DFT results

With r²SCAN, we obtain for NaAuO₂ (sodium aurate) [Cmcm] a CBM effective mass of 0.77 mₑ.
Calculations on Tl₂SnSeTe [P2₁/m] (in the K₂SnSeTe lattice) with GGA-PBEsol yield a refractive index at 589 nm of 4.044, an absorption index k at 589 nm of 2.142, a refractive index at 193 nm of 0.777 and an absorption index k at 193 nm of 1.546.
Calculations on nevskite (bismuth monoselenide) (uniaxial strain ε = -1.5% along [11̄00]) with vdW-DF3-opt1 yield an E(ε) − E(0) of 0.971 meV atom⁻¹ and a stress along the uniaxial loading direction (positive for tension) of -0.740 GPa.
With r²SCAN, we obtain for Lu3NiAl3Ge2 [P-62m] a 589 nm reflectivity of 48.72 %, a refractive index at 589 nm of 3.566, an absorption index k at 589 nm of 2.640, a refractive index at 193 nm of 1.226 and an absorption index k at 193 nm of 2.288.
Calculations on Hg₂Zn₃Se₃Te₂ [Cm] with r²SCAN yield a CBM effective mass of 0.05 mₑ.
Calculations on C₁₄H₂₄Pb₂ [C2/m] with DFT-LDA (remark: doubtful) yield a directionally averaged hole effective mass (harmonic mean) of 3.512 mₑ.
With BLYP+U, we obtain for CoB4O7 [Cmcm] (spins ferromagnetic) a calculated VBM–CBM gap of 4.0 eV.
Calculations on Lu₅BiS₄ [Immm] with r²SCAN yield a DOS within ~0.2 eV of EF of 0.393 states/eV per atom.
Calculations on Zr₃Co₂Cu₃ [P6̄2m] (uniaxial strain ε = -0.75% along [0001]) with r²SCAN yield a DOS within ~0.2 eV of EF of 0.826 states/eV per atom, an E(ε) − E(0) of 0.133 meV atom⁻¹ and a stress along the uniaxial loading direction (positive for tension) of -0.728 GPa.
Calculations on pyrochlore calcium pyrotantalate (uniaxial strain ε = -1.6% along [111]) with HSE yield a unit cell dimension a of 10.41 Å, a calculated density of 6.527 g/cm3, an average nearest-neighbor distance ⟨dNN⟩ of 2.042 Å, a shortest Ta–neighbor distance in the first coordination shell of 1.956 Å, a d_max from Ta to its first coordination shell of 1.977 Å and a ⟨ε⊥⟩ of 0.347 %. Experiment gives unstrained Ca2Ta2O7 (pyrochlore, Fd-3m) a = 10.42 Å.
Calculations on YbBO3 [R-3c] with TASK (remark: 4f levels left out) yield a calculated VBM–CBM gap of 7.7 eV.
Calculations on Ag₂Cd₂InGa [Pm] (ε_biax = +3.6% in the (001) plane, all other strains zero) with r²SCAN yield an average nearest-neighbor distance ⟨dNN⟩ of 2.875 Å, a shortest Cd–neighbor distance in the first coordination shell of 2.921 Å and a d_max from Cd to its first coordination shell of 3.687 Å.
Calculations on In₃Al₂As₂Sb₃ [R3m] (-1% equibiaxial strain in (0001)) with r²SCAN yield an E(ε) − E(0) of 2.140 meV atom⁻¹ and a mean in-plane stress (negative in compression) of -1.121 GPa.
With HSE06+D3(BJ), we obtain for C₁₇H₂₂O₅S [P1] a calculated lowest direct band-gap energy E_dir of 4.503 eV.
Calculations on Cu₃AgZn₂Si₂Te₈ [C2] (+0.5% equibiaxial strain in (010)) with r²SCAN yield a mean atomic volume of 28 Å3/atom.
With SCAN, we obtain for Zn₂La [Fd3̄m] (remark: doubtful: the average over energy may be far from the value at the Fermi level itself, and can even change the other way) a DOS within ~0.2 eV of EF of 0.402 states/eV per atom.
With EAM (force field), we obtain for Fe₅Pt₄Ni₄ [I4/m] (under an applied pressure of 8 GPa) a mean atomic volume of 11 Å3/atom.
With LAK, we obtain for BiNbO₄ (bismuth orthoniobate) [I4₁/amd] a formation energy per atom of -2.2 eV/atom.
With GGA-PBEsol, we obtain for NbCo₅ [Cmmm] (FM spin arrangement) a formation energy per atom of -0.1 eV/atom.
Calculations on MnCo₇ [Fm3̄m] (+1% equibiaxial strain in (001)) with GGA-PBEsol yield a magnetic moment of 1.5 Bohr magnetons per atom.
With GGA-PBEsol, we obtain for LaBi₄ScO₉ [Cm] a CBM effective mass of 0.43 mₑ.
With r²SCAN, we obtain for Al₃N₂As [Cmc2₁] (ε_biax = +2.25% in the (001) plane, all other strains zero) a calculated VBM–CBM gap of 2.2 eV.
Calculations on RbLiPtF6 [P-31c] with r²SCAN (remark: doubtful) yield a directionally averaged hole effective mass (harmonic mean) of 7.567 mₑ.
With r²SCAN, we obtain for La2YScO6 [P-6m2] a formation energy per atom of -3.5 eV/atom.